Computed values

* Cr at the (10-12)[1-210] symmetric tilt grain boundary in hcp Ru, substituting for Ru 1.3 Å from the boundary plane, one solute atom per 0.69 nm²: DFT-r2SCAN (remark: this method missed its lab check) E$_{seg}$ relative to a substitutional site in bulk Ru (negative if bound) -0.13 eV
* a free-standing (001) film of 6 cation layers cut from brookite (Pbca) TiO2, indexed on a 9.2 × 5.4 × 5.1 Å cell, with 5 HF taken up on each face per 50 Å² cell: one-shot HSE06 on r²SCAN+rVV10 orbitals and geometries (remark: not checked against measurements; some molecules are loosely bound and turn easily; sensitive to the arrangement of H; the k-mesh can miss a band edge) VBM depth below the mean vacuum level of the two faces 8.41 eV
* oxygen vacancy near the a-HfO$_2$/a-In$_3$GaZn$_2$O$_8$ interface, 1.4 Å into the amorphous HfO2 from interface 2, total charge 0, reaction: the O vacancy + H2 → 2 H on its cations: r²SCAN+rVV10 (remark: one path at one site in one model; the H2 is bound to the site; the start is hardly a minimum; not checked against measurements) energy of the reaction-path starting point relative to the neutral site and H$_2$ at infinite separation 0.91 eV
* amorphous In$_2$O$_3$ (a-In$_2$O$_3$), In atom (bonded to 5 O; 3.94 Å from the defect) at an O vacancy (charge +2; the missing O was bonded to 3 In; nearest metals In at 2.5 Å, In at 2.9 Å, In at 3.2 Å, In at 3.6 Å and In at 3.8 Å): DFT-r2SCAN (remark: not checked against measurements; a learned potential made the glass; includes a lasting rearrangement of the glass; without the cell's charged background, about 0.2 eV higher per unit of positive charge; with the core hole its sign may differ) initial-state In 1s core-level binding energy shift relative to the In average in the defect-free film 0.11 eV, initial-state ΔBE(In 1s) vs. the same atom without the defect -0.02 eV
* reaction CoCl$_2$(py)(g) + e⁻ → CoCl(py)(g) + Cl⁻(g), py: pyridine: PBE0-D3(BJ)//ωB97X-D3(BJ) (remark: not checked against measurements) reaction threshold energy from thermochemistry at 0 K 0.31 eV
* Al3Sc [Pm-3m], free-standing 1.88 nm thick (110) film, 13 atomic layers, both faces Al-terminated: DFT-r2SCAN (remark: this method missed its lab check on elements' work functions) electron work function 4.10 eV
* reaction Ti(C6H6)2* → Ti(cyclo[CCHCHCHCHCH])(C6H6)* + H* on Si-terminated C54-TiSi2(111) precovered with 15.4 Si per nm², 1.82 nm² cell: optB88-vdW//rev-vdW-DF2 (remark: the same calculation in rev-vdW-DF2 missed its lab check on clean surfaces' barriers; the barrier may be too high, as the path starts above the reactants' lowest state; the layer is metastable; the barrier may be too low, as DFT didn't follow the whole path) E$_{TS}$ − E(gas-phase reactant) -0.72 eV
* electron-impact ion-pair formation from gas-phase NiCl$_2$(OH$_2$) producing NiCl$_2$⁻ and H$_2$O⁺: B2GP-PLYP-D3(BJ)//ωB97X-D3(BJ) (remark: not checked against measurements) reaction threshold energy from thermochemistry at 0 K 9.84 eV
* gas-phase dissociation Se(NH2)(OiPr) → Se(NH2) + OiPr: CCSD(T)//ωB97X-D3(BJ) (remark: not checked against measurements) bond dissociation energy (BDE) at 0 K 2.41 eV
* amorphous Al2O3 with 7.2 OH per nm², reaction O-H* + GaMe3 → O-GaMe2* + CH4 (GaMe3 = trimethylgallium), 1.11 nm² cell: r²SCAN+rVV10 (remark: one patch of a glass that a learned potential made; the slab has a lower form) newly formed Ga-O bond length in the product 1.98 angstrom
* SiH$_3$SiH$_2$ on O-precovered Mo(110) (10.7 O/nm²), 1.12 nm² cell: rev-vdW-DF2 (remark: this method missed its lab check on clean surfaces; the layer rearranges into a higher form than its reference, and a lower one may exist; an adsorbed state may be short-lived; the layer has a lower arrangement that the search missed) formation energy with SiH$_4$(g) and H$_2$(g) as reference states -1.58 eV, shift in adsorption energy vs. the clean surface (positive if weaker) 0.67 eV
* an isolated pair of neutral Ne and Cs atoms, lowest electronic state found, head-on collision, by centre-of-mass energy: scalar-relativistic CCSD(T) (remark: not checked against measurements) closest-approach distance at 1 eV 2.296 angstrom, closest-approach distance at 3 eV 1.989 angstrom, closest-approach distance at 10 eV 1.637 angstrom, closest-approach distance at 30 eV 1.300 angstrom, closest-approach distance at 100 eV 0.990 angstrom, closest-approach distance at 300 eV 0.756 angstrom
* AlH(OH)⁺ → AlH⁺ + OH (gas phase): ωB97M-V//ωB97X-D3(BJ) (remark: not checked against measurements) dissociation energy D_0 5.12 eV
* InP (F-43m) at a substitutional Cd doping level of 3.1×10²⁰ cm⁻³ (In-site dopant fraction x = 1.56%), periodic array of neutral dopants, at the undoped r2SCAN+rVV10 lattice, no spin-orbit coupling: TASK on r²SCAN geometries (remark: the same calculation in HSE06 missed its lab check) shift of the absorption edge to higher energy 0.180 eV, optical effective mass of holes m*$_{opt}$ 0.508 mₑ, ħω_p 0.913 eV
* ZrSi2 [Cmcm], Si vacancy: DFT-PBEsol (remark: the same calculation in r2SCAN missed its lab check on diffusion in compounds) effective E$_f$ of the defect in stoichiometric material at 300 °C 1.26 eV
* silicon (100) surface in the 2×1 reconstruction with one hydrogen atom at each end of every dimer, etch step (*Si)2(*SiH)SiH + HCl(g) → (*Si)2SiHCl + *SiH2 (HCl breaking the Si-Si dimer bond; doped with P; P in place of a subsurface Si, two bonds from the site), 1.18 nm² cell: rev-vdW-DF2//r²SCAN+rVV10 (remark: r2SCAN+rVV10 missed its lab check on barriers; a state is metallic, and so sensitive to the k-mesh; for very heavy doping, and the dopant's effect is uncertain by about 0.1 eV) E$_{act}$ (adsorbed reactants → TS) 1.14 eV, E$_{TS}$ (relative to separated reactants) 0.99 eV, back-reaction barrier 1.72 eV, overall forward barrier (maximum energy rise between any two states in reaction order) 1.14 eV
* aqueous Si-Si cleavage reaction between H$_3$PO$_4$ and the Si(SiH$_3$)$_2$(OH)-SiH$_3$ cluster model of silicon, 3 further explicit waters, etchant at 1 mol/L, direct path with no adduct: B3LYP-D4/C-PCM (remark: this method missed its lab check) Gibbs free energy at 25 °C of the upper point relative to the lower point (points taken from the ωB97M-V barrier) 122.1 kJ/mol
* Co(0001) (clean surface), reaction [C4H9S]* + Ru(tmm)(CO)3 → [C4H9S]Ru(tmm)(CO)2* + CO (Ru(tmm)(CO)3 = tricarbonyl(trimethylenemethane)ruthenium) at a full inhibitor layer of butanethiol (bound by BuSH → C4H9S* + ½ H2; 6.1 per nm²), 1.47 nm² cell: r²SCAN+rVV10 (remark: not checked against measurements; from a constrained structure, not a true saddle) apparent activation energy relative to the separated reactants 7.06 eV, surface reaction barrier starting from the adsorbed state 7.37 eV
* interstitial H in amorphous Ga-Zn-O with an Ga/Zn atomic ratio of 1/2, mean over sites: HISS (remark: a learned potential made the glass; not checked against measurements) (+1/-1) transition level below the conduction band minimum (only hydride configurations counted for charge -1) -0.11 eV
* aqueous-phase Si–N bond breaking by H$_2$SO$_4$ in silicon nitride modeled by the Si(NHSiH$_3$)$_2$(OH)-NHSiH$_3$ cluster, 3 further explicit waters, etchant at 1 mol/L, its parts already together, an alternative to the lowest path found, associative path: ωB97M-V/C-PCM//B3LYP-D4 (remark: this method missed its lab check; ωB97M-V's Si-N barriers are far below those from measured etch rates) Δ‡G at 25 °C (greatest increase from the reactants or any preceding local minimum) 21.0 kJ/mol
* additional aluminum atom in the amorphous Ti$_{42}$Si$_8$N$_{50}$ matrix, relaxed from the largest voids, mean over sites: RPBE on r²SCAN geometries (remark: not checked against measurements; a learned potential made the glass) incorporation energy with respect to bulk Al -0.08 eV
* Si$_3$Ge:Al (P-4m2, [Al] = 3.8×10²⁰ cm⁻³, 3.12% of Ge sites), ordered alloy, periodic array of neutral dopants, at the undoped r2SCAN lattice, no spin-orbit coupling: HSE06 on r²SCAN geometries (remark: not checked against measurements) energy of the conduction valley at 0.33 of the way from Γ to Z relative to the band edge (undoped host) 0.180 eV, change on doping in the energy of the conduction valley at 0.33 of the way from Γ to Z relative to the band edge -0.010 eV
* the fcc Ir(111) / 7 atomic planes of hcp Ti(0001) / fcc Ir(111) junction, listed from the bottom up, matched at 16:13:16 surface cells, strained by up to 1.8%, each crystal's close-packed rows turned from the last one's by 14° then 14°, the two leads twinned: r²SCAN + Landauer transport (remark: this method missed its lab check on sharp joins of pure metals; an idealized interface) specific resistance 3.97 fΩ m², mean electron reflection probability 88.3 %, Landauer–Büttiker conductance per unit area 0.2223 ×10¹⁵ S/m²
* m-HfO$_2$, S$_{O}$, on the O site with 3 Hf neighbours at a mean 2.08 Å, net spin 0 μB at charge 0 and 1 μB at charge -1: DFT-HSE06 (remark: the host also self-traps holes; such values missed their lab check) emission FWHM at 0 K for hole capture in charge state -1 0.50 eV
* ZnInGaO$_4$ [R3m], P$_{O}$, ordered model, (3 Ga + 1 Zn)-coordinated O site, charge -1, no free-carrier scattering, averaged over directions: HSE06 (partly with r²SCAN force constants) + T-matrix and Boltzmann transport (remark: the same calculation in r2SCAN missed its lab check on dopants that give free carriers; the defect's scattering is probably a little low; the real, disordered material conducts heat much less well) κ$_L$ at 300 K with 1 × 10¹⁷ defects/cm³ 25.4 W m-1 K-1, phonon thermal conductivity at 300 K and a defect density of 1 × 10¹⁸ cm⁻³ 25.1 W m-1 K-1, 300 K lattice thermal conductivity at a defect density of 1E19 cm-3 23.2 W m-1 K-1, κ$_{ph}$ (T = 300 K, N$_{def}$ = 1 × 10²⁰ cm⁻³) 16.7 W m-1 K-1, k$_L$ (300 K, defect conc. 1e21 cm⁻³) 8.36 W m-1 K-1
* Si0.5Ge0.5(100), with OH on each dimer's Si and H on its Ge, on alternate sides of the row, aniline adsorbed, 1.22 nm² cell: rev-vdW-DF2//r²SCAN+rVV10 (remark: not checked against measurements; one random arrangement of the alloy) E$_{ads}$ of the molecule (negative = bound) -0.72 eV
* ZrSi(010)-Zr (CrB prototype), flat clean surface, cut with its top layer 0.67 Å above the next (Si) layer, primitive surface cell: r²SCAN + Boltzmann transport (remark: this method missed its lab check on pure metals) complement of the specularity parameter, 1 - p (0 for specular scattering) 0.055, Δρ·d per surface, thick-film limit, averaged over current directions 1.92 μΩ cm nm, one surface's contribution to (ρ − ρ$_0$)d in a thick film with current along [001] 2.64 μΩ cm nm, one surface's contribution to (ρ − ρ$_0$)d in a thick film with current along [100] 1.21 μΩ cm nm, complement of the specularity parameter, 1 - p, before structural relaxation (0 for specular scattering) 0.063, surface-scattering contribution to the resistivity–thickness product per surface, thick-film limit, for fully diffuse scattering (p = 0) 35.14 μΩ cm nm
* polar orthorhombic (Pca21) HfO2 with Ce on 3.12% of the cation sites, stress-free, one quasi-random Hf31CeO64 cell, uniform polarization reversal through the tetragonal structure: r²SCAN+rVV10 mean anion displacement relative to the cations 0.567 angstrom, path-averaged Z* per anion -1.94 e
* the first intermediate in the aqueous cleavage of the Zr-O bond of Zr(OH)2F-OZr(OH)3 (a cluster model of ZrO2) by H2O2 (keeping its O-O bond), 3 further explicit waters, etchant at 1 mol/L, a path on which the metal first binds the new group; at this point: with the bond whole and a new group other than water on the metal: B3LYP-D4/C-PCM Zr(central)–O(leaving) bond length 2.124 angstrom
* single Cu adatom on Cu(100) with 25% of the surface-layer atoms replaced by Sn: DFT-PBEsol (remark: the same calculation in r2SCAN+rVV10 missed its lab check on metal adatoms; the adatom is partly embedded, or the surface buckles under it; the added element's arrangement is assumed) adsorption energy relative to the free atom (negative = bound) -3.111 eV
* O–W pair (neutral atoms, isolated), lowest electronic state found, spin-unrestricted: scalar-relativistic r²SCAN total spin squared ⟨S²⟩ at an interatomic distance of 1.1 Å 1.00, total spin squared ⟨S²⟩ at an interatomic distance of 1.2 Å 1.01, total spin squared ⟨S²⟩ at an interatomic distance of 1.3 Å 1.01, total spin squared ⟨S²⟩ at an interatomic distance of 1.4 Å 1.01, total spin squared ⟨S²⟩ at an interatomic distance of 1.5 Å 1.01
* Al–Kr pair (neutral atoms, isolated), lowest electronic state found, relative to the separate atoms: scalar-relativistic CCSD(T) (remark: not checked against measurements) pair potential V(r) at r = 0.7 Å 333.1 eV, pair potential V(r) at r = 0.8 Å 210.5 eV, pair potential V(r) at r = 0.9 Å 140.9 eV, pair potential V(r) at r = 1 Å 98.04 eV, pair potential V(r) at r = 1.1 Å 69.14 eV, pair potential V(r) at r = 1.2 Å 48.59 eV